Calculated properties

| Formula | System | Method | Remark | Shear domain-wall width w from the Frenkel-Kontorova (FK) model [nm] |
|---|---|---|---|---|
| antiparallel PtSe₂ bilayer undergoing an interlayer translation from the AbC AcB to the AbC BaC registry | under 4 GPa of vertical compressive stress, atomic planes lettered upward, capitals mark anions | LDA | the same calculation in r2SCAN+rVV10 missed its lab check | 1.75 |
| parallel-oriented WS₂ bilayer during a lateral shift of its top layer from AbA BcB to AbA CaC stacking | under 2 GPa of vertical compressive stress, atomic planes lettered upward, capitals mark anions | LDA | the same calculation in r2SCAN+rVV10 missed its lab check | 2.94 |